We ran r2SCAN+rVV10 shifted to the HSE06 gap on AsSbSnZn [R3m] and found that its computed absorption onset relative to the band gap is 0.32 eV, its E_onset (direct absorption, α = 10/μm) is 1.68 eV, its absorption coefficient at 589 nm from direct transitions is 35 per μm and its ideal PCE at 0.5 μm absorber thickness (direct transitions only) is 8.5 %.
When AgLaS3Sr [P2_1/m] is calculated with r2SCAN+rVV10 shifted to the HSE06 gap, the computed absorption onset relative to the band gap is 0.31 eV, the E_onset (direct absorption, α = 10/μm) is 3.33 eV, the absorption coefficient at 589 nm from direct transitions is 0.00 per μm and the ideal PCE at 0.5 μm absorber thickness (direct transitions only) is 10.8 %.
We ran r2SCAN shifted to the HSE06 gap on Ca2Na2O6Os [C2/m] and found that its computed absorption onset relative to the band gap is 0.04 eV, its E_onset (direct absorption, α = 10/μm) is 1.69 eV, its absorption coefficient at 589 nm from direct transitions is 0.00 per μm and its ideal PCE at 0.5 μm absorber thickness (direct transitions only) is 15.0 %.
When CuFRaS [P4/nmm] is calculated with r2SCAN shifted to the HSE06 gap, the computed absorption onset relative to the band gap is 0.11 eV, the E_onset (direct absorption, α = 10/μm) is 3.50 eV, the absorption coefficient at 589 nm from direct transitions is 0.00 per μm and the ideal PCE at 0.5 μm absorber thickness (direct transitions only) is 7.3 %.
We ran r2SCAN shifted to the HSE06 gap on CuN4ReSr2 [P2_1/m] and found that its computed absorption onset relative to the band gap is 0.24 eV, its E_onset (direct absorption, α = 10/μm) is 2.95 eV, its absorption coefficient at 589 nm from direct transitions is 1.7 per μm and its ideal PCE at 0.5 μm absorber thickness (direct transitions only) is 17.9 %.
When Cs2InKSb2 [Ibam] is calculated with r2SCAN+rVV10 shifted to the HSE06 gap, the computed absorption onset relative to the band gap is 0.17 eV, the E_onset (direct absorption, α = 10/μm) is 1.94 eV, the absorption coefficient at 589 nm from direct transitions is 9.9 per μm and the ideal PCE at 0.5 μm absorber thickness (direct transitions only) is 26.8 %.
When NbS2 [P-6m2] is calculated with r2SCAN+rVV10 shifted to the HSE06 gap, the computed absorption onset relative to the band gap is 0.28 eV, the E_onset (direct absorption, α = 10/μm) is 0.76 eV, the absorption coefficient at 589 nm from direct transitions is 13 per μm and the ideal PCE at 0.5 μm absorber thickness (direct transitions only) is 11.1 %.
When CrCsI3 [Pbcn] is calculated with r2SCAN+U+rVV10 shifted to the HSE06 gap, the computed absorption onset relative to the band gap is 0.04 eV, the E_onset (direct absorption, α = 10/μm) is 2.45 eV, the absorption coefficient at 589 nm from direct transitions is 0.00 per μm and the ideal PCE at 0.5 μm absorber thickness (direct transitions only) is 8.6 %.
We ran r2SCAN shifted to the HSE06 gap on Bi3In5S12 [C2/m] and found that its computed absorption onset relative to the band gap is 0.31 eV, its E_onset (direct absorption, α = 10/μm) is 2.84 eV, its absorption coefficient at 589 nm from direct transitions is 0.00 per μm and its ideal PCE at 0.5 μm absorber thickness (direct transitions only) is 14.1 %.
We ran r2SCAN shifted to the HSE06 gap on In2S3 [Fddd] and found that its computed absorption onset relative to the band gap is 0.25 eV, its E_onset (direct absorption, α = 10/μm) is 2.90 eV, its absorption coefficient at 589 nm from direct transitions is 1.2 per μm and its ideal PCE at 0.5 μm absorber thickness (direct transitions only) is 18.1 %.
When MoN4Nd2 [Fddd] is calculated with r2SCAN shifted to the HSE06 gap (remark: 4f levels left out), the computed absorption onset relative to the band gap is 0.39 eV, the E_onset (direct absorption, α = 10/μm) is 3.28 eV, the absorption coefficient at 589 nm from direct transitions is 0.11 per μm and the ideal PCE at 0.5 μm absorber thickness (direct transitions only) is 12.9 %.
When Sc2Se3 [C2/m] is calculated with r2SCAN shifted to the HSE06 gap, the computed absorption onset relative to the band gap is 0.97 eV, the E_onset (direct absorption, α = 10/μm) is 2.63 eV, the absorption coefficient at 589 nm from direct transitions is 0.00 per μm and the ideal PCE at 0.5 μm absorber thickness (direct transitions only) is 8.8 %.